Simulation summary

compound & system & functional & remark & Al 2p BE (vs. E$_F$, calibrated to one measured line) [eV] \\
\hline
monoclinic HfO$_2$(001) film with Ti$_3$AlC(001) top and bottom electrodes & Al atom (bonded to 8 Ti at 2.65 to 2.81 Å and 1 Y at 3.41 Å; bonded to the added Y; 0.3 Å into the electrode from the electrode's outer plane) at Y on Hf's site (2.9 Å into the monoclinic HfO2(001) from the electrode's outer plane) in a stack & LAK ΔSCF on r²SCAN geometries & atoms' shifts narrowly missed their lab check; one small model of the interface; the stack's own moments are left out & 71.48 \\